diamond (carbon), complex of the C self-interstitial and a substitutional N atom (C<sub>i</sub>–N<sub>C</sub>), most stable geometry for each charge state by DD-r²SCAN => relaxation volume (charge +1, Fermi level at the valence band top) 9.8 Å³, relaxation volume (charge +1, Fermi level at the conduction band bottom) 10.6 Å³, slope of the formation energy with tensile biaxial strain in the (001) plane (charge +1, Fermi level at the valence band top, minimum over orientations) -732 meV/%, slope of the formation energy with tensile biaxial strain in the (001) plane (charge +1, Fermi level at the valence band top, maximum over orientations) -161 meV/%, slope of the formation energy with tensile strain under uniaxial stress along [110] (charge +1, Fermi level at the valence band top, minimum over orientations) -362 meV/%, slope of the formation energy with tensile strain under uniaxial stress along [110] (charge +1, Fermi level at the valence band top, maximum over orientations) -61 meV/%
aqueous cleavage of the Si-O bond of Si(OSiH3)F2-OSiH3 (a cluster model of SiO2) by water (helped by acetic acid), 1 M etchant, 3 more waters treated explicitly, associative channel by ωB97M-V/SMD//B3LYP-D4 (remark: this method missed its lab check) => Gibbs energy of the reactant complex relative to the separated reactants (25 °C) 28.1 kJ/mol, Gibbs energy of the first transition state relative to the separated reactants (Si-O forms, 25 °C) 40.8 kJ/mol, Gibbs energy of the first intermediate relative to the separated reactants (adduct, 25 °C) 24.0 kJ/mol, Gibbs energy of the second transition state relative to the separated reactants (2 H transfers, 25 °C) 46.5 kJ/mol, Gibbs energy of the second intermediate relative to the separated reactants (adduct, 25 °C) 29.4 kJ/mol, Gibbs energy of the third transition state relative to the separated reactants (H transfer, 25 °C) 42.3 kJ/mol
bare Cu(100), ordered monolayer of the thiol C2H6S (R-SH → RS* + ½ H2, R = ethyl), 3.94 molecules per nm², 1 per cell by rev-vdW-DF2 (remark: without the metal adatoms that real thiolates bind) => mean number of bonds to the surface 4 per molecule, mean bond length from the molecule's S to the surface's Cu 2.34 Å
an adlayer of SiH3 on Si-terminated PtSi(011) (axes b < a < c), 1.58 nm² cell by rev-vdW-DF2 => work function (5.1 per nm²) 4.71 eV, mean Bader charge per adsorbate (5.1 per nm²) 0.11 e, work function (5.7 per nm²) 4.74 eV, mean Bader charge per adsorbate (5.7 per nm²) 0.14 e, work function (6.3 per nm²) 4.73 eV, mean Bader charge per adsorbate (6.3 per nm²) 0.17 e
HCOO adsorbed on Ir(111) precovered with 11.6 F per nm², 1.03 nm² cell by optB88-vdW//rev-vdW-DF2 (remark: the same calculation in rev-vdW-DF2 missed its lab check on clean surfaces) => formation energy (against H2O(g), CH4(g) and H2(g)) 0.46 eV, change in adsorption energy from the clean surface (positive if weaker) -0.53 eV
low-density amorphous InGaZnO<sub>4</sub> (5.24 g/cm³), Ga atom (bonded to 5 O; to 4 O without the defect; 3.95 Å from the defect) at an O vacancy holding two H (charge 0; as two H on metals; the missing O was bonded to 1 In, 1 Ga and 1 Zn; nearest metals Ga at 1.7 Å, Zn at 1.8 Å, In at 2.7 Å, Zn at 2.8 Å and In at 3.5 Å) by HSE06 on r²SCAN geometries (remark: such values missed their lab check; a learned potential made the glass) => quadrupole coupling C_Q of ⁷¹Ga -25.2 MHz
CH<sub>3</sub>-terminated α-cristobalite SiO<sub>2</sub>(101) (4.9 Si-CH<sub>3</sub>/nm²), C atom (in CO; bonded to O, and to C and Si of the surface) of reacted CO (turned into C2H3O (with CH3 from the slab, on Si)), adsorption density 0.61 nm⁻² by r²SCAN+rVV10 (remark: other products may be lower) => bond length C-O 1.22 Å, bond length C-C (to the surface) 1.51 Å, bond length C-Si (to the surface) 1.91 Å, height above the adsorbate-free surface's top heavy atom -0.4 Å
β-Ga2O3 in C2/m, interstitial W by hybrid DFT (HSE06) (remark: a lower state may be missing; spin-orbit coupling matters here, and is left out; less sure for a partly filled d or f shell; the host's gap may be too narrow; this method missed its lab check) => transition level above valence band (+5/+4) 2.22 eV, transition level below conduction band (+5/+4) 2.01 eV, transition level above valence band (+4/+3) 2.99 eV, transition level below conduction band (+4/+3) 1.23 eV, transition level above valence band (+3/+2) 3.48 eV, transition level below conduction band (+3/+2) 0.75 eV